Relaxed structures from a DFT study of Rh(acac)(cod) adsorbed on Rh(111) precovered with 15.9 Zn per nm²

They can include metastable forms and reference structures, such as a clean host or a free molecule. Learned potentials proposed many of the starting structures, and made any amorphous part.

A slab (Rh100Zn25), relaxed in rev-vdW-DF2 with the first 50 atoms held:
125
Lattice="13.4753 0 0 -6.7377 11.67 0 0 0 22.5" pbc="T T F"
Rh 0 1.556 6
Rh 2.695 1.556 6
Rh 5.39 1.556 6
Rh 8.085 1.556 6
Rh 10.78 1.556 6
Rh -1.347 3.89 6
Rh 1.348 3.89 6
Rh 4.043 3.89 6
Rh 6.738 3.89 6
Rh 9.433 3.89 6
Rh -2.695 6.224 6
Rh 0 6.224 6
Rh 2.695 6.224 6
Rh 5.39 6.224 6
Rh 8.085 6.224 6
Rh -4.043 8.558 6
Rh -1.347 8.558 6
Rh 1.348 8.558 6
Rh 4.043 8.558 6
Rh 6.738 8.558 6
Rh -5.39 10.892 6
Rh -2.695 10.892 6
Rh 0 10.892 6
Rh 2.695 10.892 6
Rh 5.39 10.892 6
Rh 1.348 0.778 8.2
Rh 4.043 0.778 8.2
Rh 6.738 0.778 8.2
Rh 9.433 0.778 8.2
Rh 12.128 0.778 8.2
Rh 0 3.112 8.2
Rh 2.695 3.112 8.2
Rh 5.39 3.112 8.2
Rh 8.085 3.112 8.2
Rh 10.78 3.112 8.2
Rh -1.347 5.446 8.2
Rh 1.348 5.446 8.2
Rh 4.043 5.446 8.2
Rh 6.738 5.446 8.2
Rh 9.433 5.446 8.2
Rh -2.695 7.78 8.2
Rh 0 7.78 8.2
Rh 2.695 7.78 8.2
Rh 5.39 7.78 8.2
Rh 8.085 7.78 8.2
Rh -4.043 10.114 8.2
Rh -1.347 10.114 8.2
Rh 1.348 10.114 8.2
Rh 4.043 10.114 8.2
Rh 6.738 10.114 8.2
Rh 0.003 -0.001 10.365
Rh 2.698 -0.001 10.365
Rh 5.393 -0.001 10.365
Rh 8.088 -0.001 10.365
Rh 10.784 -0.001 10.365
Rh -1.344 2.333 10.365
Rh 1.351 2.333 10.365
Rh 4.046 2.333 10.365
Rh 6.741 2.333 10.365
Rh 9.436 2.333 10.365
Rh -2.692 4.667 10.365
Rh 0.003 4.667 10.365
Rh 2.698 4.667 10.365
Rh 5.393 4.667 10.365
Rh 8.088 4.667 10.365
Rh -4.039 7.001 10.365
Rh -1.344 7.001 10.365
Rh 1.351 7.001 10.365
Rh 4.046 7.001 10.365
Rh 6.741 7.001 10.365
Rh -5.387 9.335 10.365
Rh -2.692 9.335 10.365
Rh 0.003 9.335 10.365
Rh 2.698 9.335 10.365
Rh 5.393 9.335 10.365
Rh -0.003 1.559 12.583
Rh 2.692 1.559 12.583
Rh 5.387 1.559 12.583
Rh 8.082 1.559 12.583
Rh 10.777 1.559 12.583
Rh -1.351 3.893 12.583
Rh 1.345 3.893 12.583
Rh 4.04 3.893 12.583
Rh 6.735 3.893 12.583
Rh 9.43 3.893 12.583
Rh -2.698 6.227 12.583
Rh -0.003 6.227 12.583
Rh 2.692 6.227 12.583
Rh 5.387 6.227 12.583
Rh 8.082 6.227 12.583
Rh -4.046 8.561 12.583
Rh -1.351 8.561 12.583
Rh 1.345 8.561 12.583
Rh 4.04 8.561 12.583
Rh 6.735 8.561 12.584
Rh -5.393 10.895 12.584
Rh -2.698 10.895 12.583
Rh -0.003 10.895 12.583
Rh 2.692 10.895 12.583
Rh 5.387 10.895 12.583
Zn 2.691 0.004 14.728
Zn 5.386 0.003 14.727
Zn 8.081 0.002 14.727
Zn 10.776 0.003 14.727
Zn 13.471 0.004 14.727
Zn -1.351 2.338 14.727
Zn 1.343 2.338 14.728
Zn 4.037 2.338 14.727
Zn 6.733 2.338 14.727
Zn 9.43 2.338 14.726
Zn -2.699 4.673 14.727
Zn -0.004 4.672 14.727
Zn 2.691 4.672 14.727
Zn 5.385 4.673 14.727
Zn 8.081 4.673 14.727
Zn -1.352 7.006 14.727
Zn 1.343 7.006 14.727
Zn 4.038 7.006 14.728
Zn 6.733 7.006 14.728
Zn 9.428 7.006 14.728
Zn -2.7 9.34 14.728
Zn -0.004 9.34 14.728
Zn 2.691 9.34 14.728
Zn 5.386 9.34 14.728
Zn 8.081 9.34 14.727

A slab (Rh100Zn25), relaxed in rev-vdW-DF2 with the first 50 atoms held:
125
Lattice="13.4753 0 0 -6.7377 11.67 0 0 0 22.5" pbc="T T F"
Rh 0 1.556 6
Rh 2.695 1.556 6
Rh 5.39 1.556 6
Rh 8.085 1.556 6
Rh 10.78 1.556 6
Rh -1.347 3.89 6
Rh 1.348 3.89 6
Rh 4.043 3.89 6
Rh 6.738 3.89 6
Rh 9.433 3.89 6
Rh -2.695 6.224 6
Rh 0 6.224 6
Rh 2.695 6.224 6
Rh 5.39 6.224 6
Rh 8.085 6.224 6
Rh -4.043 8.558 6
Rh -1.347 8.558 6
Rh 1.348 8.558 6
Rh 4.043 8.558 6
Rh 6.738 8.558 6
Rh -5.39 10.892 6
Rh -2.695 10.892 6
Rh 0 10.892 6
Rh 2.695 10.892 6
Rh 5.39 10.892 6
Rh 1.348 0.778 8.2
Rh 4.043 0.778 8.2
Rh 6.738 0.778 8.2
Rh 9.433 0.778 8.2
Rh 12.128 0.778 8.2
Rh 0 3.112 8.2
Rh 2.695 3.112 8.2
Rh 5.39 3.112 8.2
Rh 8.085 3.112 8.2
Rh 10.78 3.112 8.2
Rh -1.347 5.446 8.2
Rh 1.348 5.446 8.2
Rh 4.043 5.446 8.2
Rh 6.738 5.446 8.2
Rh 9.433 5.446 8.2
Rh -2.695 7.78 8.2
Rh 0 7.78 8.2
Rh 2.695 7.78 8.2
Rh 5.39 7.78 8.2
Rh 8.085 7.78 8.2
Rh -4.043 10.114 8.2
Rh -1.347 10.114 8.2
Rh 1.348 10.114 8.2
Rh 4.043 10.114 8.2
Rh 6.738 10.114 8.2
Rh -1.345 2.333 10.366
Rh 1.35 2.333 10.366
Rh 4.045 2.333 10.366
Rh 6.74 2.333 10.367
Rh 9.436 2.332 10.366
Rh -2.692 4.666 10.366
Rh 0.003 4.667 10.366
Rh 2.698 4.667 10.366
Rh 5.393 4.666 10.366
Rh 8.088 4.667 10.366
Rh -4.04 7 10.366
Rh -1.345 7.001 10.366
Rh 1.35 7 10.366
Rh 4.045 7.001 10.366
Rh 6.741 7 10.366
Rh -5.387 9.335 10.366
Rh -2.692 9.334 10.366
Rh 0.002 9.335 10.366
Rh 2.698 9.335 10.366
Rh 5.393 9.334 10.366
Rh -6.735 11.668 10.366
Rh -4.04 11.668 10.366
Rh -1.345 11.669 10.366
Rh 1.35 11.669 10.366
Rh 4.045 11.668 10.366
Rh -0.003 1.558 12.581
Rh 2.691 1.558 12.582
Rh 5.386 1.558 12.582
Rh 8.082 1.558 12.582
Rh 10.777 1.558 12.582
Rh -1.351 3.892 12.582
Rh 1.344 3.893 12.582
Rh 4.039 3.892 12.582
Rh 6.734 3.893 12.582
Rh 9.429 3.892 12.581
Rh -2.699 6.226 12.582
Rh -0.003 6.226 12.581
Rh 2.692 6.226 12.582
Rh 5.387 6.226 12.581
Rh 8.082 6.226 12.582
Rh -4.046 8.56 12.581
Rh -1.351 8.56 12.582
Rh 1.344 8.561 12.582
Rh 4.039 8.56 12.582
Rh 6.734 8.56 12.582
Rh -5.394 10.894 12.582
Rh -2.699 10.894 12.582
Rh -0.003 10.894 12.582
Rh 2.691 10.894 12.581
Rh 5.387 10.894 12.581
Zn 1.344 0.78 14.724
Zn 4.038 0.78 14.723
Zn 6.735 0.779 14.723
Zn 9.431 0.779 14.724
Zn 12.126 0.779 14.724
Zn -0.003 3.114 14.723
Zn 2.692 3.114 14.723
Zn 5.387 3.114 14.723
Zn 8.083 3.114 14.723
Zn 10.777 3.114 14.724
Zn -1.35 5.448 14.723
Zn 1.345 5.447 14.724
Zn 4.04 5.448 14.724
Zn 6.735 5.449 14.724
Zn 9.429 5.447 14.724
Zn -2.698 7.781 14.724
Zn -0.003 7.781 14.724
Zn 2.691 7.782 14.724
Zn 5.387 7.782 14.723
Zn 8.084 7.782 14.724
Zn -4.045 10.115 14.723
Zn -1.349 10.116 14.723
Zn 1.344 10.116 14.724
Zn 4.04 10.116 14.723
Zn 6.734 10.116 14.723

A slab (C13H19O2Rh101Zn25), relaxed in rev-vdW-DF2 with the first 50 atoms held:
160
Lattice="13.4753 0 0 -6.7377 11.67 0 0 0 30" pbc="T T F"
Rh 0 1.556 6
Rh 2.695 1.556 6
Rh 5.39 1.556 6
Rh 8.085 1.556 6
Rh 10.78 1.556 6
Rh -1.347 3.89 6
Rh 1.348 3.89 6
Rh 4.043 3.89 6
Rh 6.738 3.89 6
Rh 9.433 3.89 6
Rh -2.695 6.224 6
Rh 0 6.224 6
Rh 2.695 6.224 6
Rh 5.39 6.224 6
Rh 8.085 6.224 6
Rh -4.043 8.558 6
Rh -1.347 8.558 6
Rh 1.348 8.558 6
Rh 4.043 8.558 6
Rh 6.738 8.558 6
Rh -5.39 10.892 6
Rh -2.695 10.892 6
Rh 0 10.892 6
Rh 2.695 10.892 6
Rh 5.39 10.892 6
Rh 1.348 0.778 8.2
Rh 4.043 0.778 8.2
Rh 6.738 0.778 8.2
Rh 9.433 0.778 8.2
Rh 12.128 0.778 8.2
Rh 0 3.112 8.2
Rh 2.695 3.112 8.2
Rh 5.39 3.112 8.2
Rh 8.085 3.112 8.2
Rh 10.78 3.112 8.2
Rh -1.347 5.446 8.2
Rh 1.348 5.446 8.2
Rh 4.043 5.446 8.2
Rh 6.738 5.446 8.2
Rh 9.433 5.446 8.2
Rh -2.695 7.78 8.2
Rh 0 7.78 8.2
Rh 2.695 7.78 8.2
Rh 5.39 7.78 8.2
Rh 8.085 7.78 8.2
Rh -4.043 10.114 8.2
Rh -1.347 10.114 8.2
Rh 1.348 10.114 8.2
Rh 4.043 10.114 8.2
Rh 6.738 10.114 8.2
Rh 0.003 -0.001 10.366
Rh 2.697 -0.001 10.367
Rh 5.392 -0.001 10.366
Rh -1.345 2.333 10.366
Rh 1.35 2.332 10.366
Rh 4.045 2.332 10.367
Rh 6.74 2.332 10.366
Rh 9.435 2.333 10.367
Rh -2.692 4.667 10.369
Rh 0.003 4.667 10.368
Rh 2.698 4.666 10.367
Rh 5.392 4.666 10.366
Rh 8.088 4.666 10.366
Rh -4.039 7 10.368
Rh -1.346 7 10.37
Rh 1.35 7.001 10.367
Rh 4.045 7.001 10.365
Rh 6.741 7 10.367
Rh -5.387 9.335 10.366
Rh -2.692 9.335 10.367
Rh 0.002 9.335 10.368
Rh 2.696 9.335 10.366
Rh 5.392 9.335 10.364
Rh 1.35 11.669 10.366
Rh 4.045 11.669 10.365
Rh -0.003 1.558 12.582
Rh 2.691 1.558 12.584
Rh 5.386 1.559 12.584
Rh 8.081 1.558 12.582
Rh 10.777 1.557 12.58
Rh -1.35 3.893 12.582
Rh 1.344 3.891 12.581
Rh 4.039 3.892 12.584
Rh 6.733 3.892 12.581
Rh 9.428 3.894 12.585
Rh -2.699 6.226 12.592
Rh -0.004 6.226 12.587
Rh 2.692 6.224 12.58
Rh 5.386 6.226 12.58
Rh 8.082 6.224 12.583
Rh -4.044 8.562 12.581
Rh -1.352 8.561 12.587
Rh 1.341 8.56 12.585
Rh 4.04 8.561 12.577
Rh 6.732 8.561 12.578
Rh -5.394 10.895 12.581
Rh -2.699 10.896 12.582
Rh -0.004 10.896 12.58
Rh 2.692 10.895 12.58
Rh 5.386 10.895 12.581
Zn 1.344 0.779 14.726
Zn 4.039 0.781 14.727
Zn 6.735 0.782 14.727
Zn 9.43 0.78 14.724
Zn 12.124 0.779 14.724
Zn -0.002 3.112 14.726
Zn 2.692 3.114 14.727
Zn 5.388 3.114 14.727
Zn 8.08 3.114 14.723
Zn 10.778 3.112 14.708
Zn -1.346 5.447 14.734
Zn 1.346 5.441 14.721
Zn 4.04 5.447 14.726
Zn 6.732 5.447 14.721
Zn 9.43 5.449 14.743
Zn -2.698 7.788 14.733
Zn -0.014 7.78 14.736
Zn 2.697 7.781 14.702
Zn 5.386 7.782 14.721
Zn 8.079 7.785 14.698
Zn -4.045 10.119 14.724
Zn -1.351 10.123 14.723
Zn 1.343 10.121 14.714
Zn 4.04 10.117 14.723
Zn 6.732 10.118 14.721
H 2.003 7.74 17.124
H 8.15 8.639 17.628
H 1.54 9.95 17.579
H 11.419 2.929 17.746
H -0.804 9.771 17.723
H 7.34 7.052 17.871
H 9.643 3.027 17.989
H 8.629 5.117 18.113
C 9.572 5.658 18.184
H 1.069 5.83 18.175
C -3.982 7.063 18.207
C 8.137 7.718 18.228
C 1.863 7.9 18.208
C -2.737 4.88 18.32
O -2.991 7.876 18.251
C 10.618 3.378 18.35
C 1.256 9.299 18.426
O -1.545 5.327 18.468
C -0.261 9.272 18.537
H 2.878 7.835 18.648
C 0.985 6.781 18.718
Rh -1.066 7.306 18.7
H 7.908 8.01 19.267
H 1.684 9.776 19.323
H 10.759 3.031 19.387
C -0.955 9.123 19.756
H -1.977 9.517 19.792
C 0.473 6.74 20.031
H 0.166 5.763 20.422
H 1.758 8.266 20.847
C 0.781 7.811 21.067
C -0.32 8.888 21.109
H 0.076 9.836 21.523
H -1.117 8.564 21.796
H 0.876 7.345 22.059

A slab (C13H19O2Rh101Zn25), relaxed in rev-vdW-DF2 with the first 50 atoms held:
160
Lattice="13.4753 0 0 -6.7377 11.67 0 0 0 30" pbc="T T F"
Rh 0 1.556 6
Rh 2.695 1.556 6
Rh 5.39 1.556 6
Rh 8.085 1.556 6
Rh 10.78 1.556 6
Rh -1.347 3.89 6
Rh 1.348 3.89 6
Rh 4.043 3.89 6
Rh 6.738 3.89 6
Rh 9.433 3.89 6
Rh -2.695 6.224 6
Rh 0 6.224 6
Rh 2.695 6.224 6
Rh 5.39 6.224 6
Rh 8.085 6.224 6
Rh -4.043 8.558 6
Rh -1.347 8.558 6
Rh 1.348 8.558 6
Rh 4.043 8.558 6
Rh 6.738 8.558 6
Rh -5.39 10.892 6
Rh -2.695 10.892 6
Rh 0 10.892 6
Rh 2.695 10.892 6
Rh 5.39 10.892 6
Rh 1.348 0.778 8.2
Rh 4.043 0.778 8.2
Rh 6.738 0.778 8.2
Rh 9.433 0.778 8.2
Rh 12.128 0.778 8.2
Rh 0 3.112 8.2
Rh 2.695 3.112 8.2
Rh 5.39 3.112 8.2
Rh 8.085 3.112 8.2
Rh 10.78 3.112 8.2
Rh -1.347 5.446 8.2
Rh 1.348 5.446 8.2
Rh 4.043 5.446 8.2
Rh 6.738 5.446 8.2
Rh 9.433 5.446 8.2
Rh -2.695 7.78 8.2
Rh 0 7.78 8.2
Rh 2.695 7.78 8.2
Rh 5.39 7.78 8.2
Rh 8.085 7.78 8.2
Rh -4.043 10.114 8.2
Rh -1.347 10.114 8.2
Rh 1.348 10.114 8.2
Rh 4.043 10.114 8.2
Rh 6.738 10.114 8.2
Rh 2.697 -0.001 10.367
Rh 5.392 -0.001 10.366
Rh -1.345 2.333 10.366
Rh 1.35 2.332 10.366
Rh 4.045 2.332 10.367
Rh 6.74 2.332 10.366
Rh 9.435 2.333 10.367
Rh -2.692 4.667 10.369
Rh 0.003 4.667 10.367
Rh 2.698 4.666 10.367
Rh 5.392 4.666 10.366
Rh 8.088 4.666 10.366
Rh -4.039 7 10.368
Rh -1.346 7 10.37
Rh 1.35 7.001 10.367
Rh 4.045 7.001 10.365
Rh 6.741 7 10.367
Rh -5.387 9.335 10.366
Rh -2.692 9.335 10.367
Rh 0.002 9.335 10.368
Rh 2.696 9.335 10.366
Rh 5.392 9.335 10.364
Rh -6.735 11.669 10.366
Rh 1.35 11.668 10.365
Rh 4.045 11.668 10.364
Rh -0.003 1.558 12.582
Rh 2.691 1.558 12.584
Rh 5.386 1.559 12.584
Rh 8.081 1.558 12.581
Rh 10.777 1.557 12.579
Rh -1.35 3.893 12.582
Rh 1.344 3.891 12.582
Rh 4.039 3.892 12.584
Rh 6.733 3.891 12.58
Rh 9.428 3.894 12.585
Rh -2.699 6.226 12.593
Rh -0.004 6.226 12.586
Rh 2.692 6.224 12.58
Rh 5.386 6.226 12.58
Rh 8.082 6.224 12.583
Rh -4.044 8.562 12.581
Rh -1.352 8.561 12.586
Rh 1.341 8.56 12.585
Rh 4.04 8.561 12.577
Rh 6.732 8.561 12.578
Rh -5.394 10.895 12.582
Rh -2.699 10.895 12.582
Rh -0.005 10.896 12.579
Rh 2.692 10.895 12.579
Rh 5.386 10.894 12.581
Zn 1.343 0.78 14.726
Zn 4.039 0.781 14.727
Zn 6.735 0.782 14.727
Zn 9.43 0.78 14.723
Zn 12.124 0.778 14.723
Zn -0.002 3.113 14.726
Zn 2.692 3.114 14.727
Zn 5.387 3.114 14.727
Zn 8.08 3.112 14.723
Zn 10.778 3.111 14.707
Zn -1.346 5.446 14.734
Zn 1.346 5.442 14.722
Zn 4.04 5.447 14.726
Zn 6.731 5.446 14.719
Zn 9.429 5.447 14.744
Zn -2.699 7.787 14.736
Zn -0.015 7.779 14.732
Zn 2.697 7.781 14.704
Zn 5.385 7.783 14.721
Zn 8.08 7.785 14.699
Zn -4.046 10.118 14.726
Zn -1.351 10.122 14.722
Zn 1.342 10.122 14.712
Zn 4.039 10.117 14.723
Zn 6.732 10.117 14.722
H 1.888 7.848 17.128
H 7.994 8.405 17.611
H 1.33 10.037 17.577
H 11.53 2.864 17.732
H -1.004 9.754 17.713
H 7.264 6.782 17.869
H 9.754 2.876 17.997
H 8.644 4.917 18.099
C 9.561 5.502 18.173
H 1.04 5.902 18.185
C 9.414 6.902 18.2
C 8.027 7.489 18.22
C 1.741 8.004 18.211
C 10.715 3.275 18.346
C -2.713 4.781 18.314
O -3.111 7.761 18.251
C 1.073 9.376 18.424
O -1.545 5.284 18.464
C -0.442 9.282 18.53
C 0.913 6.849 18.724
Rh -1.16 7.283 18.698
H 2.758 7.986 18.652
H 7.787 7.779 19.257
H 1.476 9.873 19.322
H 10.886 2.936 19.381
C -1.133 9.107 19.748
H -2.172 9.456 19.779
C 0.399 6.79 20.036
H 0.135 5.802 20.43
H 1.612 8.374 20.851
C 0.654 7.877 21.069
C -0.493 8.905 21.104
H -0.141 9.871 21.516
H -1.277 8.548 21.789
H 0.766 7.419 22.063

A slab (C13H19O2Rh101Zn25), relaxed in rev-vdW-DF2 with the first 50 atoms held:
160
Lattice="13.4753 0 0 -6.7377 11.67 0 0 0 30" pbc="T T F"
Rh 0 1.556 6
Rh 2.695 1.556 6
Rh 5.39 1.556 6
Rh 8.085 1.556 6
Rh 10.78 1.556 6
Rh -1.347 3.89 6
Rh 1.348 3.89 6
Rh 4.043 3.89 6
Rh 6.738 3.89 6
Rh 9.433 3.89 6
Rh -2.695 6.224 6
Rh 0 6.224 6
Rh 2.695 6.224 6
Rh 5.39 6.224 6
Rh 8.085 6.224 6
Rh -4.043 8.558 6
Rh -1.347 8.558 6
Rh 1.348 8.558 6
Rh 4.043 8.558 6
Rh 6.738 8.558 6
Rh -5.39 10.892 6
Rh -2.695 10.892 6
Rh 0 10.892 6
Rh 2.695 10.892 6
Rh 5.39 10.892 6
Rh 1.348 0.778 8.2
Rh 4.043 0.778 8.2
Rh 6.738 0.778 8.2
Rh 9.433 0.778 8.2
Rh 12.128 0.778 8.2
Rh 0 3.112 8.2
Rh 2.695 3.112 8.2
Rh 5.39 3.112 8.2
Rh 8.085 3.112 8.2
Rh 10.78 3.112 8.2
Rh -1.347 5.446 8.2
Rh 1.348 5.446 8.2
Rh 4.043 5.446 8.2
Rh 6.738 5.446 8.2
Rh 9.433 5.446 8.2
Rh -2.695 7.78 8.2
Rh 0 7.78 8.2
Rh 2.695 7.78 8.2
Rh 5.39 7.78 8.2
Rh 8.085 7.78 8.2
Rh -4.043 10.114 8.2
Rh -1.347 10.114 8.2
Rh 1.348 10.114 8.2
Rh 4.043 10.114 8.2
Rh 6.738 10.114 8.2
Rh 2.698 -0.001 10.362
Rh 5.394 0.005 10.383
Rh 10.782 0 10.369
Rh 1.349 2.334 10.358
Rh 4.053 2.329 10.382
Rh 6.738 2.332 10.387
Rh 9.43 2.33 10.375
Rh 12.126 2.33 10.367
Rh 0.003 4.667 10.353
Rh 2.705 4.664 10.37
Rh 5.398 4.663 10.377
Rh 8.082 4.662 10.38
Rh 10.779 4.665 10.363
Rh -4.04 7 10.36
Rh -1.344 6.998 10.355
Rh 1.35 7.001 10.355
Rh 4.046 7.001 10.364
Rh 6.739 7 10.363
Rh -5.389 9.335 10.365
Rh -2.693 9.334 10.36
Rh 0.003 9.342 10.371
Rh 2.698 9.34 10.371
Rh 5.392 9.334 10.365
Rh -6.736 11.668 10.364
Rh 1.348 11.668 10.371
Rh 10.772 1.55 12.598
Rh -0.003 1.558 12.574
Rh 2.681 1.558 12.566
Rh 8.088 1.554 12.584
Rh -1.337 3.901 12.552
Rh 1.342 3.894 12.568
Rh 4.039 3.895 12.598
Rh 6.734 3.89 12.64
Rh 9.428 3.892 12.59
Rh -2.696 6.228 12.568
Rh 0 6.227 12.569
Rh 2.689 6.23 12.573
Rh 5.386 6.231 12.576
Rh 8.083 6.233 12.568
Rh -1.353 8.547 12.558
Rh -4.048 8.559 12.577
Rh 1.347 8.553 12.568
Rh 4.04 8.56 12.584
Rh 6.733 8.561 12.582
Rh -5.397 10.894 12.58
Rh -2.707 10.89 12.564
Rh 0.002 10.892 12.613
Rh 2.693 10.9 12.6
Rh 5.387 10.893 12.577
Rh 5.386 1.563 12.657
Zn 10.846 3.136 14.631
Zn 1.324 0.778 14.728
Zn 3.967 0.753 14.693
Zn 6.748 0.771 14.736
Zn 12.136 0.772 14.716
Zn 0.007 3.119 14.719
Zn 2.661 3.116 14.699
Zn 1.343 5.45 14.718
Zn -1.34 5.461 14.713
Zn 4.025 5.477 14.71
Zn 6.752 5.491 14.708
Zn 9.431 5.47 14.695
Zn -2.702 7.77 14.717
Zn -0.003 7.772 14.715
Zn 2.694 7.776 14.728
Zn 5.386 7.789 14.73
Zn 8.083 7.792 14.727
Zn -4.062 10.104 14.723
Zn -1.382 10.068 14.654
Zn 1.371 10.063 14.704
Zn 4.048 10.117 14.729
Zn 6.731 10.115 14.728
Zn 9.441 0.788 14.828
Zn 8.122 3.092 14.755
Zn 5.36 3.153 14.786
H 10.384 3.286 16.682
O 5.833 2.92 16.905
O 6.64 0.17 16.961
Rh 8.108 1.748 17.135
H -1.613 9.698 17.286
H 8.454 4.374 17.392
H 3.386 3.957 17.52
C 9.93 2.842 17.579
C 5.565 0.088 17.689
C 4.941 2.517 17.742
H 11.012 0.017 17.766
H 11.919 2.141 17.924
C 8.79 3.54 18.026
C 4.758 1.163 18.085
H 2.008 11.07 18.149
C -1.505 10.37 18.156
C 4.035 3.562 18.325
C 10.937 2.077 18.421
C 9.06 0.386 18.512
C 10.551 0.597 18.582
H 4.635 4.413 18.683
H -0.667 9.972 18.75
H -2.429 10.336 18.746
H 3.928 0.928 18.752
H 3.401 3.177 19.133
C 8.111 1.127 19.245
H 7.129 0.672 19.404
H 11.056 2.572 19.398
H 7.241 3.912 19.431
H 10.955 0.182 19.526
C 8.302 3.614 19.451
H 8.839 4.424 19.984
C 8.441 2.269 20.183
H 9.453 2.153 20.598
H 7.751 2.247 21.041

A slab (C13H19O2Rh101Zn25), relaxed in rev-vdW-DF2 with the first 50 atoms held:
160
Lattice="13.4753 0 0 -6.7377 11.67 0 0 0 30" pbc="T T F"
Rh 0 1.556 6
Rh 2.695 1.556 6
Rh 5.39 1.556 6
Rh 8.085 1.556 6
Rh 10.78 1.556 6
Rh -1.347 3.89 6
Rh 1.348 3.89 6
Rh 4.043 3.89 6
Rh 6.738 3.89 6
Rh 9.433 3.89 6
Rh -2.695 6.224 6
Rh 0 6.224 6
Rh 2.695 6.224 6
Rh 5.39 6.224 6
Rh 8.085 6.224 6
Rh -4.043 8.558 6
Rh -1.347 8.558 6
Rh 1.348 8.558 6
Rh 4.043 8.558 6
Rh 6.738 8.558 6
Rh -5.39 10.892 6
Rh -2.695 10.892 6
Rh 0 10.892 6
Rh 2.695 10.892 6
Rh 5.39 10.892 6
Rh 1.348 0.778 8.2
Rh 4.043 0.778 8.2
Rh 6.738 0.778 8.2
Rh 9.433 0.778 8.2
Rh 12.128 0.778 8.2
Rh 0 3.112 8.2
Rh 2.695 3.112 8.2
Rh 5.39 3.112 8.2
Rh 8.085 3.112 8.2
Rh 10.78 3.112 8.2
Rh -1.347 5.446 8.2
Rh 1.348 5.446 8.2
Rh 4.043 5.446 8.2
Rh 6.738 5.446 8.2
Rh 9.433 5.446 8.2
Rh -2.695 7.78 8.2
Rh 0 7.78 8.2
Rh 2.695 7.78 8.2
Rh 5.39 7.78 8.2
Rh 8.085 7.78 8.2
Rh -4.043 10.114 8.2
Rh -1.347 10.114 8.2
Rh 1.348 10.114 8.2
Rh 4.043 10.114 8.2
Rh 6.738 10.114 8.2
Rh 5.393 -0.001 10.366
Rh 10.782 0 10.366
Rh -1.345 2.333 10.366
Rh 1.351 2.333 10.366
Rh 4.045 2.333 10.367
Rh 6.74 2.333 10.367
Rh 9.435 2.333 10.369
Rh -2.693 4.666 10.369
Rh 0.002 4.666 10.368
Rh 2.698 4.667 10.366
Rh 5.393 4.666 10.367
Rh 8.089 4.665 10.369
Rh -4.04 7 10.367
Rh -1.346 7 10.369
Rh 1.35 7 10.366
Rh 4.045 7 10.366
Rh 6.741 7 10.368
Rh -5.387 9.334 10.366
Rh -2.692 9.334 10.367
Rh 0.003 9.334 10.366
Rh 2.697 9.334 10.365
Rh 5.393 9.333 10.365
Rh -6.735 11.668 10.365
Rh -4.04 11.668 10.367
Rh 1.35 11.668 10.366
Rh -0.003 1.556 12.578
Rh 2.692 1.558 12.584
Rh 5.386 1.558 12.582
Rh 8.08 1.559 12.581
Rh 10.778 1.56 12.584
Rh -1.352 3.891 12.585
Rh 1.345 3.892 12.581
Rh 4.039 3.892 12.584
Rh 6.734 3.892 12.584
Rh 9.43 3.894 12.595
Rh -2.701 6.225 12.588
Rh -0.004 6.226 12.582
Rh 2.692 6.226 12.582
Rh 5.386 6.225 12.581
Rh 8.083 6.223 12.587
Rh -4.044 8.561 12.581
Rh -1.35 8.56 12.583
Rh 1.344 8.559 12.582
Rh 4.038 8.56 12.581
Rh 6.733 8.561 12.581
Rh -5.394 10.895 12.581
Rh -2.697 10.895 12.582
Rh -0.004 10.894 12.581
Rh 2.691 10.892 12.578
Rh 5.386 10.894 12.577
Zn 1.345 0.78 14.727
Zn 4.04 0.781 14.726
Zn 6.732 0.779 14.72
Zn 9.43 0.775 14.701
Zn 12.129 0.774 14.72
Zn 0.002 3.11 14.711
Zn 2.692 3.114 14.726
Zn 5.386 3.113 14.729
Zn 8.078 3.112 14.729
Zn 10.78 3.111 14.742
Zn -1.352 5.45 14.721
Zn 1.346 5.449 14.721
Zn 4.039 5.448 14.727
Zn 6.731 5.446 14.723
Zn -2.694 7.784 14.725
Zn -0.002 7.78 14.727
Zn 2.692 7.782 14.726
Zn 5.383 7.782 14.72
Zn 8.084 7.779 14.7
Zn -4.041 10.121 14.718
Zn -1.349 10.116 14.727
Zn 1.344 10.113 14.722
Zn 4.04 10.115 14.724
Zn 6.731 10.12 14.718
Zn 9.428 5.447 14.76
H 8.098 8.215 17.101
H 5.957 7.537 17.634
H 8.105 0.934 17.704
H 9.795 0.333 17.823
H -0.091 4.909 17.78
H 6.444 5.234 17.811
H 0.034 3.124 17.934
H 11.564 1.849 18.063
C 9.055 1.023 18.249
C 9.528 2.454 18.24
C 10.91 2.714 18.177
H -3.352 7.598 18.173
C 7.97 8.114 18.195
O 8.597 3.329 18.336
C -1.935 3.963 18.336
C -0.43 4.03 18.347
O -2.524 5.085 18.523
C 6.659 7.354 18.466
C 6.877 5.854 18.607
H 7.914 9.154 18.576
C 9.194 7.409 18.727
Rh 8.932 5.31 18.767
H 8.865 0.725 19.294
H -0.087 4.159 19.386
H 6.16 7.742 19.369
C 7.124 5.216 19.84
H 6.865 4.153 19.906
C 9.31 6.944 20.053
H -3.155 6.775 20.441
H 7.644 8.047 20.862
C 8.218 7.138 21.095
C 7.285 5.913 21.174
H 6.297 6.201 21.584
H 7.708 5.183 21.881
H 8.678 7.31 22.08
